| crystal | symmetry | functional | result |
|---|---|---|---|
| SiGe3O8 | P1 | HSE06 | average bond length from Ge to its 4 closest atoms 1.736 angstrom |
| SnGe7As8Se8 | P2 | r²SCAN+D3(BJ) | average bond length from Ge to its 4 closest atoms 2.418 angstrom; average bond length from Sn to its 4 closest atoms 2.570 angstrom |
| Cd2Al2SiGeN6 | P1 | HSE06 | average bond length from Ge to its 4 closest atoms 1.856 angstrom |
| K4SiGeAs4 | I222 | HSE06 | average bond length from Ge to its 4 closest atoms 2.453 angstrom |
| Sn2GeSi | C2/m | r2SCAN | average bond length from Ge to its 4 closest atoms 2.545 angstrom |
| SnSi3Ge6 | Cm | r2SCAN | average bond length from Ge to its 4 closest atoms 2.453 angstrom; average bond length from Si to its 4 closest atoms 2.450 angstrom |
| InGeS3 | C2/m | rVV10 | average bond length from Ge to its 4 closest atoms 2.291 angstrom |
| Zr4Pt4PbGeSn2 | Cm | r2SCAN | average bond length from Ge to its 4 closest atoms 2.689 angstrom; average bond length from Pb to its 4 closest atoms 2.809 angstrom |